When the (1 1 0) surface of ZrAuZn2 intermetallic (space group Fm-3m, #225) (4.5 Å film) is calculated with HSE06, the theoretical Eg is 0.00 eV. We ran TASK on the nickel germanide Ni3Ge2 (space group R-3m, #166) and found that its theoretical Eg is 0.00 eV. We ran HSE06 on Cs4K4Te3Se (space group I4mm) and found that its theoretical Eg is 2.74 eV. When the (1 0 0) surface of francium lithium mercury selenide FrLiHgSe2 (space group I-4m2, #119) (6.6 Å film) is calculated with HSE06, the theoretical Eg is 1.76 eV. When the (0 0 1) surface of ScTaGa intermetallic (space group P4/nmm, #129) (14.9 Å film) is calculated with HSE06, the theoretical Eg is 0.00 eV. When the (10-10) surface of La6Ag2Zn intermetallic (space group P-3m1, #164) (14.1 Å film) is calculated with HSE06, the theoretical Eg is 0.00 eV. We ran HSE06 on ZrCrAlC (space group P-6m2) and found that its theoretical Eg is 0.00 eV. We ran r2SCAN+SOC on CdC4N2H4Cl2(1 0 0) (space group C2/m, #12) (5.8 Å film) and found that its theoretical Eg is 2.50 eV.